WC run on Fe, (111) film, about 8 Å thick, with Co for the outermost Fe finished: density of states within about 0.2 eV of the Fermi level = 1.569 states/eV per atom, spin polarisation near the Fermi level = 10.31 %, largest spin moment on one atom = 1.482 μB